- Cd2HgTe3 (space group P3m1): PBEsol modulus of rigidity (Hill average) 13.58 GPa, E_VRH 36.74 GPa, C11 63.60 GPa, C12 32.78 GPa, C13 28.46 GPa, C33 67.06 GPa
- Na4GeO4 (space group P-1): PBE (remark: doubtful) directional harmonic mean hole mass ⟨1/m_h*⟩⁻¹ 6.155 mₑ
- α-calcium fluoride, (001) plane strained biaxially by -2.4%: PBEsol energy difference ΔE with respect to the unstrained lattice 9.496 meV/atom, average of the two in-plane principal stresses (tension taken as positive) -4.847 GPa
- Bi3ScSe3Te3, 2D form: HSE06 (remark: doubtful) conduction band minimum below the vacuum level 4.93 eV
- LiSbS2 (space group I4_1/amd): r2SCAN ΔH_f -0.77 eV atom⁻¹
- SnSi11 (space group C222): PET-OMat-S (machine-learned potential) wavenumber of the lowest-lying optical phonon at the Brillouin zone centre (negative if imaginary) 21.83 1/cm
- PdRu3 (space group Pm-3m): PET-OMat-S (machine-learned potential) longitudinal sound speed in the polycrystalline material 6.245 km/s, transverse wave speed c_T in a polycrystalline solid 3.586 km/s, θ_D^el 491.2 K
- HfSc3N4 (space group Pm-3m): MACE-MPA-0 (machine-learned potential) compression modulus 223 GPa